When a substitutional In impurity at the Mg site in Sr3Mg2Cu2As4 (P-3m1) (substituted fraction x = 1/8) is calculated with DFT-HSE06, the calculated widest gap near the Fermi level is 0.580 eV and the calculated gap between filled and empty levels is 0.000 eV. We ran MS-B86bl on a substitutional Bi impurity at the Sn site in AgCuHgSnS4 (I-4) (substituted fraction x = 1/4) (remark: doubtful: it includes the strain energy of another functional's geometry) and found that its substitution energy is 1.18 eV. When Hf4Zr2FeAs2 (Amm2) is calculated with mBEEF, the formation energy is -0.63 eV/atom. We ran DFT-HSE06 on a (1 0 0)-oriented Ag2Al surface (P4/nmm) (10.0-Å-thick slab) and found that its calculated band gap is 0.00 eV. When a substitutional Sr impurity at the Sc site (site 2 of 2) in Y3ScO6 (R-3) (substituted fraction x = 1/4) is calculated with DFT-r2SCAN, the net spin moment of the cell is 1 μB and the largest spin moment on one atom is 0.051 μB. We ran MACE-MPA-0 (machine-learned potential) on Hf4Zr3TiO4 (Cm) and found that its bulk modulus is 172 GPa. We ran HSE03+SOC on a (1 1 0)-oriented TaRh2Ga surface (P4/mmm) (4.1-Å-thick slab) and found that its calculated band gap is 0.00 eV. When CsNaSe (P4/nmm) is calculated with DFT-HSE06, the calculated widest gap near the Fermi level is 3.016 eV and the calculated gap between filled and empty levels is 3.016 eV. When a (1 0 0)-oriented Zr2Pt2Ga surface (C2/c) (17.7-Å-thick slab) is calculated with DFT-r2SCAN, the work function is 3.86 eV. We ran DFT-r2SCAN on a (1 0 0)-oriented CaMgZn2Al surface (I-4m2) (6.3-Å-thick slab) and found that its mean distance to the nearest neighbour is 2.629 Å, its distance between the film's outermost nuclei is 4.240 Å and its shortest distance between two atoms is 2.404 Å. We ran WC on the (11-20) surface of Mg2Zn3Se4Te (R3m) (6.2 Å film) and found that its calculated band gap is 2.32 eV. We ran MACE-MPA-0 (machine-learned potential) on a neutral Ti vacancy defect in TiTe2 (R-3m) (Ti-rich limit, 36-atom supercell) (remark: doubtful: it includes the strain energy of another functional's geometry) and found that its formation energy is 3.46 eV. We ran r²SCAN50 on Mo substituting for Hg in cinnabar-type HgSe (P3221) (1 in 12) (remark: doubtful: the moment doesn't fit the electron count, so bands are partly filled on this k-mesh) and found that its calculated widest gap near the Fermi level is 2.020 eV, its calculated gap between filled and empty levels is 0.000 eV, its net spin moment of the cell is 3 μB and its largest spin moment on one atom is 2.466 μB. Experimentally, undoped HgSe (F-43m) has a band gap of 0.0 eV (zero-gap material). When a substitutional Bi impurity at the Pb site in CsPbBr3 (R-3c) (substituted fraction x = 1/6) is calculated with r²SCAN+rVV10 (remark: doubtful), the net spin moment of the cell is 0.333 μB and the largest spin moment on one atom is 0.142 μB. We ran DFT-r2SCAN on MnCoAlB2 (Amm2) and found that its bulk modulus is 235 GPa. We ran DFT-PBEsol on BaSrCrO4 (P21/m) and found that its volume is 16.5 Å³/atom.